{"formula": "NaCrPuO6", "sg": "P21/c", "xc": "DFT-r2SCAN", "me* (3° from [100]) [m₀]": 14, "me*[010] [m₀]": 20, "electron effective mass at 3° from the normal to the ab plane [m₀]": 29}
{"formula": "La12SnGe4S28", "sg": "P1", "xc": "DFT-r2SCAN", "electron effective mass along a direction 21° from [111] [m₀]": 2.5, "electron effective mass along a direction 19° from [1−1−1] [m₀]": 2.7, "electron effective mass me* (9° off the b-axis) [m₀]": 7.3}
{"formula": "AlNbBr8", "sg": "Cmcm", "xc": "r²SCAN+rVV10", "c-axis electron effective mass [m₀]": 3.8, "me* along a [m₀]": 5.3, "me*[010] [m₀]": 8.3}
{"formula": "WCl4", "sg": "P-1", "xc": "r²SCAN+U+rVV10", "c-axis electron effective mass [m₀]": 1.4}
{"formula": "CuTcO4Br", "sg": "P-1", "xc": "DFT-r2SCAN", "me* (12° from [100]) [m₀]": 2.7, "electron effective mass along a direction 12° from [01−1] [m₀]": 25, "electron effective mass along a direction 23° from [111] [m₀]": 32}
{"formula": "Pa2I8Cl", "sg": "C2/m", "xc": "r²SCAN+rVV10", "electron effective mass at 21° from the c axis [m₀]": 0.96, "electron effective mass along a direction 20° from [101] [m₀]": 3.2}
{"formula": "LiSrCuO2", "sg": "P2/c", "xc": "DFT-r2SCAN", "electron effective mass along a direction 12° from [101] [m₀]": 0.39, "electron effective mass along a direction 9° from [10−1] [m₀]": 0.94, "me*[010] [m₀]": 1.1}
{"formula": "Na2Cr2TiSe6", "sg": "C2/m", "xc": "DFT-r2SCAN", "me* along a [m₀]": 1.4, "me*[010] [m₀]": 1.7, "out-of-plane (⊥ ab) electron effective mass m* [m₀]": 6.6}
{"formula": "Rb2PaNp2Se6", "sg": "C2/m", "xc": "r²SCAN+rVV10", "electron effective mass at 2° from the normal to the bc plane [m₀]": 1.7, "me*[010] [m₀]": 4.0, "electron effective mass at 2° from the c axis [m₀]": 4.1}
{"formula": "GaI2", "sg": "R3c", "xc": "r²SCAN+rVV10", "effective mass of conduction electrons within the a–b plane [m₀]": 1.8, "c-axis electron effective mass [m₀]": 0.84}
{"formula": "BaIn2P2", "sg": "P21/c", "xc": "r²SCAN+rVV10", "electron effective mass at 9° from the c axis [m₀]": 0.26, "electron effective mass at 9° from the normal to the bc plane [m₀]": 1.1, "me*[010] [m₀]": 1.1}
{"formula": "Ca2PbBr6", "sg": "C2/m", "xc": "r²SCAN+rVV10", "me*[010] [m₀]": 0.37, "electron effective mass at 5° from the c axis [m₀]": 2.6, "electron effective mass at 5° from the normal to the bc plane [m₀]": 19}
{"formula": "RbAlSe2", "sg": "Fddd", "xc": "r²SCAN+rVV10", "me* along a [m₀]": 0.26, "me*[010] [m₀]": 0.30, "c-axis electron effective mass [m₀]": 0.32}
{"formula": "BaAgF5", "sg": "C2/c", "xc": "DFT-r2SCAN", "me*[010] [m₀]": 3.4, "electron effective mass at 12° from the normal to the bc plane [m₀]": 10}
{"formula": "C13H15IO4", "sg": "P1", "xc": "r²SCAN+rVV10", "electron effective mass me* (3° off the b-axis) [m₀]": 0.68, "me* (4° from [100]) [m₀]": 10}
{"formula": "EuMgH4", "sg": "Cmc21", "xc": "DFT-r2SCAN", "me* along a [m₀]": 0.63, "me*[010] [m₀]": 1.0, "c-axis electron effective mass [m₀]": 1.2}